Task: estimate the HSE06 on r2SCAN geometries result for an In atom (with a share of the trapped electrons; neighbours O at 2.22, 2.25, 2.25, 2.28 and 2.30 Å; nearest metal Ga at 2.92 Å; 1.92 Å from the defect) at an O vacancy (charge 0; the missing O was bonded to 1 In, 1 Ga and 2 Zn; nearest metals Ga at 1.5 Å, In at 1.9 Å, Zn at 2.2 Å, Zn at 2.5 Å and In at 3.5 Å) in amorphous InGaZnO₄ cooled from the melt at 270 K/ps (remark: such values missed their lab check, which had only other elements; a learned potential made the glass).
Answer: nuclear quadrupole interaction constant C_Q(¹¹⁵In) -141 MHz and EFG tensor asymmetry 0.27